Task: estimate the r²SCAN result for ZnPd₅Mn₂ (#55).
Answer: mass density 10.03 g/cm^3, signed distance to the hull of all other phases (positive above) -11 meV per atom, cohesive energy Ec 4.05 eV/atom and density of states at the Fermi level 0.24 per eV per atom

Task: estimate the r²SCAN result for a (041)-oriented surface of Al₄Mo (#8).
Answer: surface energy per unit area 1.6 J/m2

Q: What does r2SCAN's bands fitted to HSE06's (with spin-orbit coupling) give for RbAs (#19)?
A: The band gap used in the calculation (HSE06 with spin-orbit coupling) is 1.29 eV.

Task: estimate the r2SCAN's bands fitted to HSE06's (with spin-orbit coupling) result for CuRbO₂ (#63).
Answer: band gap used in the calculation (HSE06 with spin-orbit coupling) 3.00 eV